At the SCAN level, a neutral hydrogen interstitial (H_i) in tetragonal Ir3PtAl4 in P4/mmm, No. 123 (32-atom cell, from the pure elements) (remark: doubtful: it includes the strain energy of another functional's geometry) shows a defect formation enthalpy ΔH_f of 1.37 eV. According to r²SCAN+D3(BJ)-ATM, orthorhombic K3Na2I5(010) in Immm, No. 71 (10.3 Å film) has an electron affinity χ of 1.34 eV. According to PBEsol, a niobium-on-platinum substitution (Nb_Pt) (4-fold site) in trigonal Pt2Si in P31m, No. 157 (1 in 18) has a D(E) averaged from about 0.4 eV below to about 0.4 eV above E_F of 0.327 states/eV per atom. At the PBEsol level, cubic TiNiCuAl(110) in F-43m, No. 216 (10.4 Å film) shows a vacuum work function of 4.34 eV. At the r2SCAN level, a neutral silver monovacancy (V_Ag) (site 2 of 3) in tetragonal Ag5Al in P4/mmm, No. 123 (24-atom cell) shows a D(E) averaged from about 0.4 eV below to about 0.4 eV above E_F of 0.290 states/eV per atom. According to PBEsol, a neutral silicon-on-rhodium antisite defect (Si_Rh) in rhombohedral Zr2Rh3Si in R-3m, No. 166 (24-atom cell) has a D(E) averaged from about 0.4 eV below to about 0.4 eV above E_F of 0.768 states/eV per atom. According to HISS, Re substituting for Nb in GdNbO4 in C2/c (1 in 4) has a calculated occupied-unoccupied gap of 3.149 eV, a total spin magnetic moment of the cell of 30 μB and a largest on-site spin moment of 6.949 μB. According to r²SCAN+rVV10, an ultrathin sheet of monoclinic SnGeS3 in P21/c, No. 14 (2 layers) has an E_vac − E_VBM of 5.73 eV. According to LDA, MgZn2-type KAg2(10-10) (5.0 Å film) (remark: doubtful) has a D(E) averaged from about 0.2 eV below to about 0.2 eV above E_F of 0.317 states/eV per atom. According to r2SCAN, As substituting for P (site 1 of 2) in SrV2P4O14 in P-1 (1 in 8) has a total spin magnetic moment of the cell of 8 μB and a largest on-site spin moment of 1.861 μB. According to r2SCAN, a zirconium-on-titanium substitution (Zr_Ti) (site 1 of 2) in rhombohedral Ti4MoC5 in R-3m, No. 166 (8.33% Zr) (remark: doubtful: the cell may not be fully relaxed) has a D(E) averaged from about 0.4 eV below to about 0.4 eV above E_F of 0.247 states/eV per atom. According to HSE06+D3(BJ), a neutral sulfur monovacancy (V_S) (site 4 of 4) in trigonal Pt2S2SeTe in P3m1, No. 156 (36-atom cell) has a D(E) averaged from about 0.4 eV below to about 0.4 eV above E_F of 0.144 states/eV per atom. At the optB86b-vdW level, rhombohedral Sc2Te3 in R-3, No. 148 (remark: doubtful: it includes the strain energy of another functional's geometry) shows an E_f of -1.25 eV per atom. According to HSEsol, Cd substituting for Mg in MgIr2In in Fm-3m (1 in 8) has a D(E) averaged from about 0.4 eV below to about 0.4 eV above E_F of 0.233 states/eV per atom. At the r2SCAN level, Nb substituting for Os in OsClBr3 in Cc (1 in 6) (remark: doubtful: it includes the strain energy of another functional's geometry) shows a substitution energy E_sub of -4.48 eV. According to r²SCAN+SOC, triclinic SrCaIrAuIn4 in P1, No. 1 (remark: doubtful: it includes the strain energy of another functional's geometry) has a mixing enthalpy with respect to Amm2 Sr2IrAuIn4 and Amm2 Ca2IrAuIn4 of 5.037 meV atom⁻¹.